DFT results

a-In2O3, reaction In-O + H2 → In-H + H-O of one molecule with one In-O bond, at one 2.23 Å bond picked as typical, with the attacked In bonded to 6 O, and the leaving O to 4 In at angles of 101°, 103° and 114° to the bond, with the molecule beside it, before it reacts; r²SCAN+rVV10 (remark: a learned potential made the glass; other bonds change too); attacked-In Bader charge: 1.96 e; partial charge (Bader) on the leaving O: -1.24 e; Bader charge on the attacking H atom of the molecule: -0.02 e; q_Bader(transferred H): -0.01 e
amorphous InGaZnO4, reaction In-O + H2 → In-H + H-O of one molecule with one In-O bond, at one 2.2 Å bond picked for a low transition state, with the attacked In bonded to 5 O, and the leaving O to 2 Zn and 2 In at angles of 103°, 104° and 105° to the bond, at the transition state; r²SCAN+rVV10 (remark: a learned potential made the glass; other bonds change too; reducing the cations instead may be far more favourable); attacked-In Bader charge: 1.90 e; partial charge (Bader) on the leaving O: -1.23 e; Bader charge on the attacking H atom of the molecule: -0.24 e; q_Bader(transferred H): 0.22 e